DFT results

Cl-covered Si(110), neutral Pb atom on Si's site, 1.25 nm² cell | r2SCAN+rVV10 (remark: this method missed its lab check; includes the strain of a crowded layer) | segregation energy from the sixth atomic layer to the top atomic layer, negative if favourable: 0.28 eV | subsurface segregation energy from layer 6 to layer 2, negative if favored: -0.10 eV | E_seg (layer 6 → layer 3), negative if favorable: -0.07 eV | E(layer 4) − E(layer 6): -0.05 eV
bare GaSb(110) surface, neutral In atom on Ga's site, cell cross-section 1.58 nm² parallel to the surface | HSE06-D3(BJ)//r2SCAN+rVV10 (remark: r2SCAN+rVV10 missed its lab check) | segregation energy from the sixth atomic layer to the top atomic layer, negative if favourable: -0.17 eV | subsurface segregation energy from layer 6 to layer 2, negative if favored: -0.08 eV | E_seg (layer 6 → layer 3), negative if favorable: -0.01 eV | E(layer 4) − E(layer 6): 0.00 eV
bare AlSb(110) surface, neutral Bi atom on Sb's site, cell cross-section 1.61 nm² parallel to the surface | rev-vdW-DF2//r2SCAN+rVV10 (remark: r2SCAN+rVV10 missed its lab check) | segregation energy from the sixth atomic layer to the top atomic layer, negative if favourable: -0.31 eV | subsurface segregation energy from layer 6 to layer 2, negative if favored: -0.03 eV | E_seg (layer 6 → layer 3), negative if favorable: -0.03 eV | E(layer 4) − E(layer 6): -0.01 eV
bare GaSb(110) surface, neutral As atom on Sb's site, cell cross-section 1.58 nm² parallel to the surface | RPBE//r2SCAN+rVV10 (remark: r2SCAN+rVV10 missed its lab check) | segregation energy from the sixth atomic layer to the top atomic layer, negative if favourable: 0.11 eV | subsurface segregation energy from layer 6 to layer 2, negative if favored: -0.02 eV | E_seg (layer 6 → layer 3), negative if favorable: 0.06 eV | E(layer 4) − E(layer 6): -0.01 eV
bare AlSb(110) surface, neutral N atom on Sb's site, cell cross-section 1.61 nm² parallel to the surface | rev-vdW-DF2//r2SCAN+rVV10 (remark: r2SCAN+rVV10 missed its lab check) | segregation energy from the sixth atomic layer to the top atomic layer, negative if favourable: -0.74 eV | subsurface segregation energy from layer 6 to layer 2, negative if favored: -0.56 eV | E_seg (layer 6 → layer 3), negative if favorable: 0.04 eV | E(layer 4) − E(layer 6): -0.09 eV